First-principles data

Formula	Symmetry	System	Functional	Remark	Result
unmodified ruthenium (0001)	-	ordered monolayer of the thiol C4H10S (R-SH → RS* + ½ H2, R = butyl)	r2SCAN+rVV10 on rev-vdW-DF2 geometries	this kind of calculation missed its lab check	grafting density giving the lowest per-molecule energy (of 3.97, 4.54 and 5.29) 4.54 molecules/nm²
amorphous In$_{2}$O$_{3}$	-	In atom (bonded to 6 O; 3.60 Å from the defect) at interstitial H (charge -1; as H on metal; nearest metals In at 1.8 Å, In at 1.9 Å, In at 3.2 Å, In at 3.3 Å and In at 3.4 Å)	DFT (r2SCAN)	not checked against measurements; a learned potential made the glass; usually not the lowest form at this charge; includes a lasting rearrangement of the glass; without the cell's charged background, about 0.2 eV higher per unit of positive charge; with the core hole its sign may differ	initial-state ΔBE(In 1s) vs. the In mean in the defect-free film -0.54 eV; initial-state In 1s core-level binding energy shift relative to the same atom in the defect-free structure -0.42 eV
MoF$_{6}$ adsorbate on a clean amorphous InGaZnO$_{4}$ substrate	-	undissociated, 0.86 molecules/nm²	HSE06-D3//r2SCAN+rVV10	not checked against measurements; partly dissociated, with a bond stretched by over 18%; one small patch, and a learned potential made the glass; a bond of the surface opens	E$_{ads}$ (negative for stable adsorption) -2.57 eV
(110)-oriented Si with H surface termination	-	band of the Si-H stretch of SiH bonded to three Si (2 modes per cell) at the reacting site before the step H* + H* → H2(g) (at two bonded surface atoms (Si-H and Si-H)), 1.3 nm² supercell	r2SCAN+rVV10	-	harmonic wave number of the lowest-energy mode in the band 2142 cm^-1; max. harmonic freq. in the band 2147 cm^-1; harmonic wavenumber for polarization perpendicular to the surface 2147 cm^-1; harmonic vibrational wavenumber for polarisation in the surface plane 2142 cm^-1
SiH$_{2}$N(C(CH$_{3}$)(NCH$_{3}$))(CH$_{3}$)* + H* formation from SiH$_{3}$N(C(CH$_{3}$)(NCH$_{3}$))(CH$_{3}$)* on a (0001)-oriented Co surface	-	-	RPBE//rev-vdW-DF2	it probably has a faster way to split; only an estimate, as no saddle converged; a reactant or product has no intact minimum	transition-state level on the energy profile, with the gas-phase reactant as zero 0.30 eV
the reaction NH2* → NH* + H* on Mo(110) precovered with 12.5 NH per nm²	-	1.12 nm² cell	rev-vdW-DF2	not checked against measurements; the layer rearranges into a higher form than its reference, and a lower one may exist	ΔE$_{r}$ (each adsorbed species calculated separately) -0.35 eV
TiPt$_{8}$	I4/mmm, tetragonal	(100) single crystal, in-plane transport perpendicular to [001], fully diffuse surface scattering (p = 0)	r2SCAN + a Boltzmann size-effect model	not checked against measurements; its bulk resistivity comes from a calculation that missed its lab check	ρ$_{film}$ (5 nm, 295 K) 20.2 uOhm cm; ρ$_{film}$ (10 nm, 295 K) 16.5 uOhm cm; ρ$_{film}$ (20 nm, 295 K) 14.6 uOhm cm
a-Al$_{2}$O$_{3}$ slab with 7.2 surface OH per nm²	-	reaction [C4H12NSi]* + Mo(C6H6)2 → [C4H12NSi]Mo(C6H6)* + C6H6 at a full inhibitor layer of bis(dimethylamino)dimethylsilane (bound by SiMe2(NMe2)2 + H* → SiC4H12N* + C2H7N; 1.8 per nm²), less one molecule per cell,, 1.11 nm² surface unit cell	rev-vdW-DF2//r2SCAN+rVV10	not checked against measurements; a structure isn't fully relaxed; an unconfirmed saddle; one patch of a glass that a learned potential made; the slab has a lower form	transition-state level, with the zero of energy at the separated reactants 2.03 eV
adsorbed SiH$_{3}$Cl on alpha-cristobalite SiO$_{2}$(101), 4.9 single SiOH/nm²	-	undissociated, 0.61 molecules/nm²	r2SCAN+rVV10	-	net QTAIM charge of the adsorbate 0.02 e; change in vacuum level on adsorption -0.06 eV
m-hafnium dioxide	-	C-on-O substitution, 1×10²⁰ cm⁻³ defects of net charge +4, carbon displaced on relaxation to a quasi-interstitial position by the empty threefold oxygen site, scattering by free electrons and holes omitted	PBEsol (partly with r2SCAN force constants) + T-matrix and Boltzmann transport	the same calculation in r2SCAN missed its lab check on dopants that give free carriers; the defect's scattering is probably a little low; the host's anharmonic force constants fit less well than usual	mean defect scattering rate of 1.5 THz phonons 20 ns⁻¹; mean defect scattering rate of 2 THz phonons 74 ns⁻¹; mean defect scattering rate of 3 THz phonons 110 ns⁻¹; mean defect scattering rate of 4 THz phonons 130 ns⁻¹; mean defect scattering rate of 6 THz phonons 160 ns⁻¹; mean defect scattering rate of 8 THz phonons 170 ns⁻¹
wurtzite Al0.75Sc0.25N with Gd on 12.5% of the cation sites	-	stress-free, one quasi-random Al30Sc12Gd6N48 cell	DFT (PBEsol)	the same calculation in r2SCAN+rVV10 missed its lab check	kt2 (electromechanical coupling) 21.2 %
gold	Fm-3m, cubic	lithium replacing gold at the intrinsic stacking fault on the (111) plane	RPBE on rescaled r2SCAN geometries (VASP)	not checked against measurements	ΔE$_{seg}$ (site adjacent to the fault plane, nearest position, negative = segregation favored) 0.017 eV; E$_{seg}$ at the most stable site near the fault, negative for binding 0.001 eV
Ce-doped polar orthorhombic ZrO$_{2}$ (Pca2₁) with Ce on 3.12% of cation sites	-	stress-free cell, one SQS of composition Zr$_{31}$CeO$_{64}$, uniform +P to -P reversal, polar ↔ spacer layers	HSE06 on r2SCAN+rVV10 geometries	-	theoretical E$_{gap}$ (at the transition state) 4.2 eV
bcc elemental sodium	-	structure optimized with r2SCAN	r2SCAN + Boltzmann transport with a constant mean free path	not checked against measurements	[ρ(B) − ρ(0)]/ρ(0) (orbital, B ⊥ J, mean of three axes, Bλ = 100 T nm) 0.00 %; [ρ(B) − ρ(0)]/ρ(0) (orbital, B ⊥ J, mean of three axes, Bλ = 1000 T nm) 0.00 %; longitudinal orbital MR (three-axis average, field × mean free path = 100 T nm) 0.00 %; longitudinal orbital MR (three-axis average, field × mean free path = 1000 T nm) 0.00 %
dissociation of adsorbed SiClI into adsorbed SiI and an adsorbed Cl atom on Si-terminated PtSi(011) (axes b < a < c)	-	-	harmonic transition-state theory on rev-vdW-DF2	this method missed its lab check on barriers	log10(k$_{1}$/s⁻¹), forward step, T = 200 °C 8.8; log10(k$_{1}$/s⁻¹), forward step, T = 300 °C 9.4; log10(k$_{1}$/s⁻¹), forward step, T = 400 °C 9.9; log10(k$_{rev}$/s⁻¹) at 300 °C, per site at unit coverages 5.0
aqueous cleavage of the Si-Si bond of Si(OSiH3)(SiH3)(OH)-SiH3 (a cluster model of silicon with oxygen) by OH⁻	-	3 additional explicit H₂O, etchant at 1 mol L⁻¹, associative reaction path	ωB97M-V/SMD//B3LYP-D4	this method missed its lab check	ΔG‡ component at 25 °C from the electronic energy in vacuum 38.5 kJ mol⁻¹; solvation contribution to the Gibbs free energy of activation (implicit solvent, 25 °C) 11.2 kJ mol⁻¹; ΔZPVE term in ΔG‡ (25 °C) -7.5 kJ mol⁻¹; thermal enthalpy term in the activation free energy at 25 °C -6.6 kJ mol⁻¹; -TΔS term in the Gibbs free energy barrier at 25 °C 14.9 kJ mol⁻¹